PBEsol + spin-orbit coupling gives B2 TiOs (space group Pm$\bar{3}$m) a critical temperature T$_c$ (Coulomb pseudopotential μ* = 0.10) of 0.00 K and a critical temperature T$_c$ (Coulomb pseudopotential μ* = 0.16) of 0.00 K.